Calculated properties

Formula; System; Functional; Remark; Reactant adsorption energy (negative if bound) [eV]; Energy of reaction ΔE_r (reactants and products both separated) [eV]; Energy of reaction with all products still adsorbed, relative to the isolated reactants [eV]; Desorption energy of the gas-phase product [eV]
α-cristobalite SiO₂(101) with a single-silanol density of 4.9 nm⁻²; "reaction O-AlMe(OiPr)* + N2O → O-Al(OMe)(OiPr)* + N2 (oxidant's insertion; following O-H* + AlMe2(OiPr) → O-AlMe(OiPr)* + CH4; the grafted Al is bonded to one O and one OH of the surface), slab area 1.63 nm² per cell"; rev-vdW-DF2//r2SCAN+rVV10; not checked against measurements; -0.25; -2.92; -3.06; 0.13